DFT results

At the r2SCAN level, Mg4PdGa3 in Pmm2 (remark: metallic, and in good metals electrons carry most of the heat) shows a ratio of bulk to shear moduli (K/G) of 2.35, a longitudinal sound velocity of 4.50 km/s, a shear sound velocity of 2.35 km/s, a vm of 2.63 km/s, a characteristic Debye temperature Θ of 297 K and a minimum lattice thermal conductivity of 0.74 W m-1 K-1.